clean (10-10) facet of AlN, ordered monolayer of C6H6O (R-OH → RO* + H*, R = phenyl, H* on a surface anion), 2.59 molecules per nm², 2 per cell / rev-vdW-DF2 / mean number of adsorbate–substrate bonds 1.5 per molecule / mean d(O_mol–Al_surf) 1.82 Å / C(molecule)–Al(surface) bond length 2.25 Å
clean (110) facet of RuAl, ordered monolayer of the phosphonic acid C7H9O3P (R-PO(OH)2 → RPO3H* + ½ H2, R = benzyl), 3.19 molecules per nm², 2 per cell / rev-vdW-DF2 (remark: r2SCAN+rVV10's magnetism here may be an artefact) / mean number of adsorbate–substrate bonds 3 per molecule / mean d(O_mol–Al_surf) 2.00 Å / mean d(O_mol–Ru_surf) 2.29 Å
bare Au(111), ordered monolayer of the phosphonic acid C12H11O3P (R-PO(OH)2 → RPO3H* + ½ H2, R = biphenyl-4-yl), 3.92 molecules per nm², 2 per cell / rev-vdW-DF2 (remark: without the herringbone reconstruction) / mean number of adsorbate–substrate bonds 2 per molecule / mean d(O_mol–Au_surf) 2.28 Å